Computed values

| crystal | system | theory | remark | result |
|---|---|---|---|---|
| aqueous H2O2 oxidation of the Ge–H bond in the SiGe model cluster GeH(SiH3)F–H | extra explicit H2O: 3, etchant: 1 mol/L, reaction type: multistep oxidation | DLPNO-CCSD(T)/CBS//B3LYP-D4 plus ωB97M-V/SMD solvation | this method missed its lab check; the change with temperature is unreliable; ωB97M-V's barriers for Ge and SiGe are far above those from measured etch rates | base-10 logarithm of the per-bond Eyring rate in s⁻¹ at 80 °C and an etchant concentration of 1 mol L⁻¹ -10.4 |
| wet-etch step in which HF in water breaks the Si-Ge bond of the SiGe cluster model SiH2(GeH3)-GeH3 | explicit solvation by 3 further H2O, 1 mol dm⁻³ etchant, by an associative mechanism | ωB97M-V/C-PCM//B3LYP-D4 | this method missed its lab check; the change with temperature is unreliable; ωB97M-V's barriers for Ge and SiGe are far above those from measured etch rates | base-10 logarithm of the per-bond Eyring rate in s⁻¹ at 80 °C and an etchant concentration of 1 mol L⁻¹ -4.4 |
| the aqueous cleavage of the Ge-O bond of Ge(OH)3-OGeH3 (a cluster model of GeO2) by HF | 3 further explicit waters, etchant at 1 mol/L, associative path | ωB97M-V/C-PCM//B3LYP-D4 | this method missed its lab check; the change with temperature is unreliable | base-10 logarithm of the per-bond Eyring rate in s⁻¹ at 80 °C and an etchant concentration of 1 mol L⁻¹ 3.8 |
| aqueous cleavage of the Si-N bond of Si(OPO(OH)2)(OH)2-NHSiH3 (a cluster model of nitride in phosphoric acid) by HF | explicit solvation by 3 further H2O, 1 mol dm⁻³ etchant, by an associative mechanism | LC-ωPBE-D3(BJ)/SMD//B3LYP-D4 | this method missed its lab check; the change with temperature is unreliable; ωB97M-V's Si-N barriers are far below those from measured etch rates | base-10 logarithm of the per-bond Eyring rate in s⁻¹ at 80 °C and an etchant concentration of 1 mol L⁻¹ 8.6 |
| B–O hydrolysis by H2O(l) in borosilicate glass modeled as the B(OH)F–OSi(OH)3 cluster | 3 additional explicit water molecules, pure water, associative mechanism | PBE0-D3(BJ)/SMD//B3LYP-D4 | this method missed its lab check; the change with temperature is unreliable | log10 of the reaction rate per bond in 1/s from the Eyring equation for pure water at 80 °C 6.9; log10 of the reaction rate per bond in 1/s from the Eyring equation for pure water at 160 °C 6.3 |
| Si–N bond cleavage in Si(NH2)2F-NHSiH3 (silicon nitride cluster model) via acid hydrolysis with aqueous H3O⁺ | no further explicit waters, etchant at 1 mol/L, associative path | DLPNO-CCSD(T)/CBS//B3LYP-D4 plus ωB97M-V/SMD solvation | this method missed its lab check; the change with temperature is unreliable; probably overstates the barrier, as another protonated group would leave first; a lower path may exist; with so few waters the separated reactants lie too high, so the etchant seems too reactive; ωB97M-V's Si-N barriers are far below those from measured etch rates | base-10 logarithm of the per-bond Eyring rate in s⁻¹ at 80 °C and an etchant concentration of 1 mol L⁻¹ -7.5; base-10 logarithm of the per-bond Eyring rate in s⁻¹ at 160 °C and an etchant concentration of 1 mol L⁻¹ -3.7 |
| H3PO4-facilitated splitting of the Si–N linkage of Si(NH2)F2-N(SiH3)2 (a molecular model of silicon nitride) by water in aqueous media | explicit solvation by 3 further H2O, 1 mol dm⁻³ etchant, by an associative mechanism | r2SCAN-D4/SMD//B3LYP-D4 | this method missed its lab check; the change with temperature is unreliable; probably overstates the barrier, as another protonated group would leave first; ωB97M-V's Si-N barriers are far below those from measured etch rates | base-10 logarithm of the per-bond Eyring rate in s⁻¹ at 80 °C and an etchant concentration of 1 mol L⁻¹ 5.1; base-10 logarithm of the per-bond Eyring rate in s⁻¹ at 160 °C and an etchant concentration of 1 mol L⁻¹ 5.5 |
| Si-F bond breaking in SiF3-F (etchant: NH3, solvent: water) | explicit solvation by 3 further H2O, 1 mol dm⁻³ etchant, by an associative mechanism | LC-ωPBE-D3(BJ)/SMD//B3LYP-D4 | this method missed its lab check; the change with temperature is unreliable | base-10 logarithm of the per-bond Eyring rate in s⁻¹ at 80 °C and an etchant concentration of 1 mol L⁻¹ 1.5 |
| breaking of the Si–O bond in the SiO2 model compound Si(OSiH3)3-OH by HF combined with ethanoic acid under aqueous conditions | explicit solvation by 3 extra waters, 1 molar etchant in preassociated form, associative channel | r2SCAN-D4/SMD//B3LYP-D4 | this method missed its lab check; the change with temperature is unreliable | log10 of the per-bond transition state theory rate in s⁻¹ at 80 °C with 1 M preformed etchant complex 4.3 |
| Si etch reaction in which HF(aq) and H3O⁺(aq) cleave the Si-Si bond of the model cluster SiH2(SiH3)-SiH3 | with 3 extra waters treated explicitly, 1 mol L⁻¹ preassembled etchant, direct pathway involving no adduct | DLPNO-CCSD(T)/CBS//B3LYP-D4 plus ωB97M-V/SMD solvation | this method missed its lab check; the change with temperature is unreliable | log10 of the per-bond transition state theory rate in s⁻¹ at 80 °C with 1 M preformed etchant complex -10.9 |
| the aqueous cleavage of the Ge-Si bond of GeF3-SiH3 (a cluster model of SiGe) by OH⁻ | 3 further explicit waters, etchant at 1 mol/L, associative path | ωB97M-V/C-PCM//B3LYP-D4 | this method missed its lab check; the change with temperature is unreliable; ωB97M-V's barriers for Ge and SiGe are far above those from measured etch rates | base-10 logarithm of the per-bond Eyring rate in s⁻¹ at 80 °C and an etchant concentration of 1 mol L⁻¹ -9.2 |
| the aqueous cleavage of the Si-Si bond of Si(SiH3)(OH)2-SiH3 (a cluster model of silicon) by HF2⁻ | 3 further explicit waters, etchant at 1 mol/L, associative path | LC-ωPBE-D3(BJ)/SMD//B3LYP-D4 | this method missed its lab check; the change with temperature is unreliable | base-10 logarithm of the per-bond Eyring rate in s⁻¹ at 80 °C and an etchant concentration of 1 mol L⁻¹ 0.8 |
| wet-chemical Si-H bond oxidation by aqueous H2SO5 in a Si(SiH3)3-H cluster representing silicon | 1 mol dm⁻³ preassociated etchant, 3 further water molecules treated explicitly, oxidation in one elementary step | ωB97M-V/C-PCM//B3LYP-D4 | this method missed its lab check; the change with temperature is unreliable; B3LYP-D4 and ωB97M-V disagree, so the saddle may be misplaced; probably too high, as this functional overestimates saddles with a long O-O bond | log10 of the per-bond transition state theory rate in s⁻¹ at 80 °C with 1 M preformed etchant complex -10.5; log10 of the per-bond transition state theory rate in s⁻¹ at 130 °C with 1 M preformed etchant complex -8.6 |
| wet-etch step in which HCl in water breaks the Hf-O bond of the HfO2 cluster model Hf(OH)2F-OHf(OH)3 | explicit solvation by 3 extra waters, 1 molar etchant in preassociated form, bond from metal to entering group formed first | PBE0-D3(BJ)/SMD//B3LYP-D4 | this method missed its lab check; the change with temperature is unreliable; the metal has fewer neighbors than in many solids, so may react far more easily than its film; the metal may hold too few waters; ωB97M-V's barriers on metals are below measured ones; forms with a further bridge, which can be much lower, were left out | log10 of the per-bond transition state theory rate in s⁻¹ at 80 °C with 1 M preformed etchant complex 5.5 |
| aqueous cleavage of the Sb-O bond of Sb(OH)2-OSb(OH)2 (a cluster model of the native oxide of a III-V compound of Sb) by HCl | explicit solvation by 3 extra waters, 1 molar etchant in preassociated form, associative channel | PBE0-D3(BJ)/SMD//B3LYP-D4 | this method missed its lab check; the change with temperature is unreliable | log10 of the per-bond transition state theory rate in s⁻¹ at 80 °C with 1 M preformed etchant complex 9.4 |
| hydrolysis of the Si–O bond in SiH(OH)2–OSiH3 (hydrogen silsesquioxane cluster model) in water | 3 additional explicit water molecules, pure water, associative mechanism | DLPNO-CCSD(T)/CBS//B3LYP-D4 plus ωB97M-V/SMD solvation | this method missed its lab check; the change with temperature is unreliable | log10 of the reaction rate per bond in 1/s from the Eyring equation for pure water at 80 °C -2.6; log10 of the reaction rate per bond in 1/s from the Eyring equation for pure water at 160 °C -1.6 |
| aqueous oxidation of the Si-Si bond of SiH(GeH3)(SiH3)-SiH3 (a cluster model of SiGe) by HO2⁻ | extra explicit H2O: 3, etchant: 1 mol/L, reaction type: multistep oxidation | LC-ωPBE-D3(BJ)/SMD//B3LYP-D4 | this method missed its lab check; the change with temperature is unreliable | base-10 logarithm of the per-bond Eyring rate in s⁻¹ at 80 °C and an etchant concentration of 1 mol L⁻¹ 0.9 |
| the aqueous oxidation of the Ge-Sn bond of GeH2(OH)-SnH3 (a cluster model of GeSn) by HO2⁻ | 3 further explicit waters, etchant at 1 mol/L, one-step oxidation | r2SCAN-D4/SMD//B3LYP-D4 | this method missed its lab check; the change with temperature is unreliable | base-10 logarithm of the per-bond Eyring rate in s⁻¹ at 80 °C and an etchant concentration of 1 mol L⁻¹ 7.6 |
| aqueous-phase OH⁻ attack cleaving the Si–O linkage of a SiF3-OB(OH)2 cluster representing borosilicate glass | explicit solvation by 3 further H2O, 1 mol dm⁻³ etchant, by an associative mechanism | LC-ωPBE-D3(BJ)/SMD//B3LYP-D4 | this method missed its lab check; the change with temperature is unreliable | base-10 logarithm of the per-bond Eyring rate in s⁻¹ at 80 °C and an etchant concentration of 1 mol L⁻¹ 4.0 |
| the aqueous cleavage of the In-P bond of InCl2(H2O)-PH2 (a cluster model of InP) by HF | 3 further explicit waters, etchant at 1 mol/L, a path on which the metal first binds the new group | ωB97M-V/C-PCM//B3LYP-D4 | this method missed its lab check; the change with temperature is unreliable; the metal has fewer neighbors than in many solids, so may react far more easily than its film; the metal may hold too few waters; ωB97M-V's barriers on metals are below measured ones | base-10 logarithm of the per-bond Eyring rate in s⁻¹ at 80 °C and an etchant concentration of 1 mol L⁻¹ 1.6 |
| Si(CH3)3–CH3 + OH⁻(aq) (Si–C cleavage, low-k SiCOH cluster model) | extra explicit H2O: 3, etchant: 1 mol/L, pathway: direct, no adduct | r2SCAN-D4/SMD//B3LYP-D4 | this method missed its lab check; the change with temperature is unreliable; B3LYP-D4 and ωB97M-V disagree, so the saddle may be misplaced | base-10 logarithm of the per-bond Eyring rate in s⁻¹ at 80 °C and an etchant concentration of 1 mol L⁻¹ -14.2 |
| the aqueous oxidation of the Si-Si bond of Si(SiH3)2(OH)-SiH3 (a cluster model of silicon) by H2SO5 | 3 further explicit waters, etchant at 1 mol/L, its parts already together, multistep oxidation | PBE0-D3(BJ)/SMD//B3LYP-D4 | this method missed its lab check; the change with temperature is unreliable | log10 of the per-bond transition state theory rate in s⁻¹ at 80 °C with 1 M preformed etchant complex -1.3; log10 of the per-bond transition state theory rate in s⁻¹ at 130 °C with 1 M preformed etchant complex -0.7 |
| reaction SiH2(SiH3)-SiH3 + H2F3⁻ (Si-Si cleavage, aqueous, Si cluster model) | explicit solvation by 3 further H2O, 1 mol dm⁻³ etchant, by an associative mechanism | PBE0-D3(BJ)/SMD//B3LYP-D4 | this method missed its lab check; the change with temperature is unreliable | base-10 logarithm of the per-bond Eyring rate in s⁻¹ at 80 °C and an etchant concentration of 1 mol L⁻¹ -4.4 |
| aqueous Si–Si hydrolysis of the silicon model cluster SiH(OH)2–SiH3 | neat H₂O, direct path not via an adduct, 3 added explicit H₂O | LC-ωPBE-D3(BJ)/SMD//B3LYP-D4 | this method missed its lab check; the change with temperature is unreliable | log10 of the reaction rate per bond in 1/s from the Eyring equation for pure water at 80 °C -4.8; log10 of the reaction rate per bond in 1/s from the Eyring equation for pure water at 160 °C -3.2 |